* InGaZnO4 in the amorphous state, O atom (bonded to 1 In, 1 Ga and 1 Zn at 1.83 to 2.04 Å), defect-free, quenched sample 3: DFT (r2SCAN) (remark: such values missed their lab check; a learned potential made the glass) NQCC C_Q for ¹⁷O 4.53 MHz, electric field gradient asymmetry parameter 0.69
* amorphous indium gallium zinc oxide with an atomic ratio of In:Ga:Zn = 2:2:1, O atom (bonded to 1 In and 2 Ga; 3.80 Å from the defect) at interstitial H (charge +1; as a hydroxyl; nearest metals Zn at 2.4 Å, Zn at 2.6 Å, In at 2.7 Å, In at 2.7 Å and In at 2.8 Å): HSE06 on r2SCAN geometries (remark: such values missed their lab check; a learned potential made the glass) NQCC C_Q for ¹⁷O 5.44 MHz